DFT results

formula; system; theory; remark; result
corundum (Al₂O₃); Co interstitial defect, charge 0, spin 1/2, about C1 symmetry, nucleus: Co with 4 O at 1.91 to 2.24 Å and 1 Al at 2.07 Å, part of the defect and with the most spin; PBEsol on HSE06 geometries; "transition-metal guests' couplings missed their lab check; this charge is never the stable one; the orbital term is left out, and may be large"; "⁵⁹Co isotropic hyperfine parameter a -300 MHz; ⁵⁹Co anisotropic HFCC T (A∥ = a_iso + 2T) -173 MHz"
amorphous In-Ga-Zn-O (In:Ga:Zn = 1:3:2); O atom (bonded to 1 In, 1 Ga and 2 Zn at 1.90 to 2.15 Å), defect-free quenched configuration #6; LAK on r²SCAN geometries; "such values missed their lab check; a learned potential made the glass"; C_Q(¹⁷O) 3.07 MHz
amorphous In-Ga-Zn oxide (In:Ga:Zn = 5:1:3); "Ga atom (bonded to 4 O; 2.38 Å from the defect) at interstitial H (charge +1; as a hydroxyl; nearest metals Zn at 2.4 Å, Ga at 2.4 Å, In at 2.4 Å, In at 2.5 Å and Zn at 2.6 Å)"; DFT (r2SCAN); "such values missed their lab check; a learned potential made the glass"; "⁷¹Ga quadrupolar coupling constant C_Q -8.0 MHz; η (EFG) 0.57"
Ga₂O₃ in the amorphous state; "Ga atom (neighbours O at 1.78, 1.79 and 1.94 Å; nearest metal Ga at 2.70 Å; 1.83 Å from the defect) with the most spin in its sphere at an O vacancy with one H 2.1 Å away (charge 0; as H on metal; the missing O was bonded to 3 Ga; the metals nearest to the vacant site are Ga at 1.1 Å, Ga at 1.8 Å, Ga at 3.0 Å, Ga at 3.5 Å and Ga at 3.7 Å)"; HSE06 on r²SCAN geometries; "a learned potential made the glass; this form is never the stable one in HSE06"; "Ns↑ − Ns↓ in the atom's PAW sphere 0.055 electrons; on-site p spin magnetisation within the PAW radius 0.089 electrons; spin-up minus spin-down d occupation in the atom's PAW sphere 0.022 electrons"
a-In-Ga-O (cation ratio In:Ga = 1:1); "Ga atom (bonded to 4 O; 2.35 Å from the defect) at interstitial H (charge -1; as a hydroxyl; nearest metals Ga at 2.3 Å, Ga at 2.6 Å, In at 2.6 Å, Ga at 2.7 Å and In at 2.7 Å)"; DFT (r2SCAN); "such values missed their lab check; a learned potential made the glass; metals trap two of the electrons, and in HSE06 such forms are almost never as stable as charge +1; includes a lasting rearrangement of the glass"; "⁷¹Ga quadrupolar coupling constant C_Q -9.3 MHz; η (EFG) 0.48"
anatase TiO₂; Ni-on-Ti substitution, charge +2, spin 1, about C2 symmetry, nucleus: O with 3 Ti at 1.92 to 1.99 Å, 2.75 Å from the atom with the most spin, mean of 2 alike; PBEsol on HSE06 geometries; a lower, rearranged state exists; "¹⁷O isotropic hyperfine coupling constant -2.53 MHz; ¹⁷O dipolar hyperfine coupling T (A∥ = a_iso + 2T) -3.98 MHz; ¹⁷O CQ -1.08 MHz; local spin population from Voronoi analysis 0.050 electrons"
reaction Si₂Cl₆* → 2 SiCl₃* on Si-terminated NbSi₂(10-12) precovered with 3.3 N(CH₃)₂ per nm²; supercell area of 1.53 nm²; rev-vdW-DF2; "this method missed its lab check on clean surfaces' barriers; the surface itself rearranges; the layer rearranges into a higher form than its reference, and a lower one may exist; the search may have missed a lower arrangement of the layer; a lower path, on which other bonds change too, may exist; the clean surface's value is doubtful; only an estimate, as no saddle converged; it binds differently on the clean surface"; transition-state destabilisation relative to the clean surface, both energies referenced to the gas (positive = less stable) 1.53 eV
ferroelectric LiTaO₃; Na-on-Ta substitution, chemical potentials referenced to the elemental phases; hybrid DFT (HSE06); "a hybrid suits this metal reservoir poorly; not checked against measurements"; formation energy in the 0 charge state with the Fermi level at the valence band maximum 12.28 eV